Simulation summary

transition-state theory on rev-vdW-DF2//r²SCAN+rVV10 predicts that tetraisopropoxohafnium adsorbed on a full inhibitor layer of bis(dimethylamino)dimethylsilane (bound by SiMe2(NMe2)2 + H* → SiC4H12N* + C2H7N; 1.7 per nm²), less one molecule per cell, on a-HfO2 (6.7 OH/nm²) (slab cell with a surface area of 1.19 nm²) (remark: not checked against measurements; crowded by its periodic images; one patch of a glass that a learned potential made; with estimated vibrations) has an activation energy for molecular desorption from the Arrhenius equation at 250 °C of 1.48 eV, a lg(k_des/s⁻¹), molecular desorption, T = 150 °C of 6.2, a lg(k_des/s⁻¹), molecular desorption, T = 250 °C of 9.6 and a lg(k_des/s⁻¹), molecular desorption, T = 350 °C of 11.9.